{"formula": "t-phase (P42/nmc) HfO2 with Al and Sc dopants on 3.12% and 3.12% of the cation sites and compensating vacancies on 1.56% of the O sublattice", "case": "no applied stress, one SQS realization with cell contents Hf30AlScO63", "xc": "hybrid DFT (HSE06)", "remark": "not checked against measurements; the tetragonal cell is distorted, and is tetragonal only on average", "pseudocubic lattice parameter, shortest axis [Å]": 5.065, "intermediate-length cell edge in the pseudocubic setting [Å]": 5.089, "longest pseudocubic lattice parameter [Å]": 5.185}
{"formula": "clean (100) surface of copper", "case": "band of the antisymmetric N-C stretch of CH3 bonded to N (mixed with the rock of CH3 bonded to N; one mode per cell) at the reacting site after the step SiMe3(NMe2) → SiMe3* + NMe2*, cell area 1.0 nm²", "xc": "rev-vdW-DF2", "remark": "such values missed their lab check in r2SCAN+rVV10; the product may have lower forms", "harmonic vibrational frequency [cm^-1]": 1108}